diamond cubic silicon, Ag_{Si} defect, charge -2, spin 1/2, about C1 symmetry, nucleus: Si with 4 Si at 2.36 to 2.37 Å, 5.84 Å from the atom with the most spin by PBEsol on HSE06 geometries (remark: rough, as it's sensitive to the k-mesh; the isotropic part lacks core polarization) → ²⁹Si isotropic hf coupling (A_xx + A_yy + A_zz)/3 -12.0 MHz, anisotropic ²⁹Si hyperfine constant b (A∥ = a + 2b) -2.82 MHz